We ran rev-vdW-DF2 on Ti₂Re in P3̄m1 and found that its calculated band gap is 0.00 eV.
We ran r2SCAN meta-GGA on Au2Ge2BiSb in Pm and found that its calculated band gap is 0.00 eV.
We ran DFT (PBEsol) on K₂CaCdSb₂ in P4̄m2 and found that its calculated band gap is 0.77 eV.
When RuCuBi2O6 in R3 is calculated with DFT-LDA (remark: not the ground state), the calculated band gap is 0.00 eV.
We ran DFT (PBEsol) on Cu3Au-type MnPt₃ (-1.6% biaxial strain in the (110) plane) and found that its calculated band gap is 0.00 eV.
When NiCu₃Al₂ in P3̄m1 is calculated with HSE06 hybrid DFT, the calculated band gap is 0.00 eV.
We ran DD-r²SCANH on SrTeF₆ in Fm3̄m and found that its calculated band gap is 8.42 eV.
When ZrSn₂S₄Se₂ in P3m1 (-1.5% uniaxial strain along [11-20]) is calculated with HSE06+D3(BJ), the calculated band gap is 1.02 eV.
When thortveitite-type Sc₂Ge₂O₇ (+1.5% biaxial strain in the (100) plane) is calculated with DSH+SOC, the calculated band gap is 7.81 eV.
We ran HSE06 hybrid DFT on In₄Sb₃Se in Pmm2 and found that its calculated band gap is 0.00 eV.
We ran HSE06 hybrid DFT on HgZn3S4 in R3m and found that its calculated band gap is 1.86 eV.
When VNb2W3 in P4/mmm is calculated with AM05, the calculated band gap is 0.00 eV.
We ran DFT (PBEsol) on YNiB₂ in Amm2 (+2.25% uniaxial strain along [100]) and found that its calculated band gap is 0.00 eV.
We ran DFT (PBEsol) on Sr₂PtPd₃ in R3̄m (+1.6% biaxial strain in the (10-10) plane) and found that its calculated band gap is 0.00 eV.
We ran LC-ωPBE on GaBP₂ in P4̄m2 and found that its calculated band gap is 5.54 eV.
We ran HSE06 hybrid DFT on Au2PdSn in R3m and found that its calculated band gap is 0.00 eV.
When alpha-TiPt (+2% biaxial strain in the (001) plane, other dimensions held) is calculated with r2SCAN meta-GGA, the calculated band gap is 0.00 eV.
We ran HSE06 hybrid DFT on Ba3PtO4 in I4/mmm (-0.5% biaxial strain in the (001) plane) and found that its calculated band gap is 2.91 eV.
We ran r2SCAN meta-GGA on ZnSnBi2 in I-42d (+1.5% uniaxial strain along [001], other dimensions held) and found that its calculated band gap is 0.00 eV.
When La₂YRh₃C₆ in C2 is calculated with HSE06 hybrid DFT, the calculated band gap is 0.00 eV.
When CaYSi₂ in Amm2 is calculated with WC, the calculated band gap is 0.00 eV.
When WMoSi2 in Imm2 (on the lattice of WTiSi2) is calculated with HISS, the calculated band gap is 0.00 eV.
When ScIr₂Ga in Fm3̄m is calculated with WC, the calculated band gap is 0.00 eV.
We ran DFT (PBEsol) on Sc₂InGaN₄ in C2/m and found that its calculated band gap is 1.66 eV.